{"formula": "initially bare TiN(100), then modified (N replaced by 2 O: 1.4 per nm²)", "case": "recoil ejection of TiO from the surface, kick along the outward normal to the group TiO as a whole, which has 4 Ti-N and 1 Ti-O bonds to the surface and whose Ti lies 1.65 Å below the highest atom, 0.71 nm² cell at 0 K, one trajectory after a recoil of 7.51 eV", "xc": "r2SCAN molecular dynamics", "rise of the TiO (at 170.93 fs) [Å]": 3.52}